DFT results

At the r2SCAN-D4//ωB97X-D3(BJ) level, the reactant complex of the gas-phase reaction HfCp2Cl2 + Si(OH)(NH2)3 → Hf(OSi(NH2)3)CpCl2 + CpH (singlet; second reactant: a molecular model of a silanol on nitride; surface modeled: silicon nitride) (remark: not checked against measurements) shows an enthalpy change from the free reactants at 298 K of -32.3 kJ mol⁻¹.